Computed values

r2SCAN predicts that orthorhombic CoGe₂ (cobalt digermanide) [Cmce] (-1.5% biaxial strain in the (001) plane) (remark: without LO-TO splitting) has a highest phonon wavenumber at q = 0 (without LO–TO splitting) of 308 cm⁻¹.